Simulation summary

P21/c ZrO2 with 6.25% of the cations replaced by Pr, charge-balanced by O vacancies at 1.56% site concentration, stress-free, one quasi-random Zr30Pr2O63 cell; DFT (PBEsol) (remark: not checked against measurements); mean electronic dielectric constant 5.26
opening of the adsorbed cyclo[CCCHCHCH] ring into CCHCHCHC* on Si-terminated TaSi2(10-12); r2SCAN+rVV10//rev-vdW-DF2 (remark: not checked against measurements; the surface itself rearranges); reaction energy at infinite separation of the adsorbed species 0.10 eV
alpha-quartz silicon(IV) oxide [P3221, no. 154], K interstitial defect (K_{i}), net spin 0 μB at charge +1 and 1 μB at charge 0; r2SCAN meta-GGA (remark: one charge is never the lowest (negative U)); ΔQ (+1/0) 9.10 amu^½ Å; peak atomic displacement for the +1/0 charge-state pair 0.86 angstrom
I⁻ production by DEA to gas-phase RhI(CO)2 with Rh(CO)2 as the neutral fragment; ωB97M-V//ωB97X-D3(BJ) (remark: not checked against measurements); 0 K thermochemical threshold energy -0.39 eV
gaseous PH(NHMe)2, name: bis(methylamino)phosphine; B2GP-PLYP-D3(BJ)//ωB97X-D3(BJ) (remark: not checked against measurements); vertical IP 8.58 eV; adiabatic ionization energy (AIE) 7.55 eV
amorphous HfO2 film surface with an areal OH density of 6.7/nm², reaction O-H* + Hf(NMe2)4 → O-Hf(NMe2)3* + HNMe2 (Hf(NMe2)4 = tetrakis(dimethylamido)hafnium) at a full inhibitor layer of 3-hexyne (bound by hexyne + H* → C6H11*; 2.5 per nm²), 1.19 nm² cell; r2SCAN+rVV10 (remark: not checked against measurements; a surface atom is drawn up, over an unknown barrier; one patch of a glass that a learned potential made); final-state energy with products adsorbed, relative to reactants at infinite separation -0.17 eV; energy of the separated products relative to the separated reactants 0.34 eV
stack of SiO2 on relaxed Si0.25Ge0.75(001), interface 2; HSE06 hybrid DFT (remark: one small model of the interface; the alloy is an ordered stand-in; this method missed its lab check); valence band offset, E_VBM(Si0.25Ge0.75) − E_VBM(a-SiO2) 4.38 eV; E_CBM(a-SiO2) − E_CBM(Si0.25Ge0.75) 2.26 eV
Mo(CO)6 adsorbed on H-precovered Mo(110) with 11.4 H atoms per nm², 1.75 nm² cell; r2SCAN+rVV10//rev-vdW-DF2 (remark: the same calculation in rev-vdW-DF2 missed its lab check on clean surfaces); adsorption energy E_ads (negative = bound) -4.31 eV; weakening of adsorption relative to the clean surface (positive if weaker) 0.95 eV